Computed values

Within r2SCAN, PrPt [Cmcm] is found to have a cell volume per atom of 24.7 A^3/atom.
Within r2SCAN, La3O4I [P4/mmm] is found to have a cell volume per atom of 21.1 A^3/atom.
Within PBEsol, C (4H polytype, thickness 10 µm, dopant density 5E+16 cm-3) is found to have a ΔE vs. binaries of 9.4 meV/atom.
The (103) surface plane of ThRh2Ge2 [I4/mmm] was studied in RPBE (remark: on (103), nearest to Rh), where its dissociative adsorption barrier of gas-phase H2 (RPBE) equals 0.40 eV, its H2 dissociation TS energy (RPBE) equals 0.40 eV and its RPBE energy of H2 fragments coadsorbed on neighboring sites equals 0.37 eV.